{"compound": "amorphous InGaZnO4", "system": "O atom (bonded to 1 In and 2 Zn at 1.88 to 2.00 Å), defect-free, quenched sample 7", "method": "HSE06 on r²SCAN geometries", "remark": "such values missed their lab check; a learned potential made the glass", "C_Q (e²qQ/h) of ¹⁷O [MHz]": 5.18}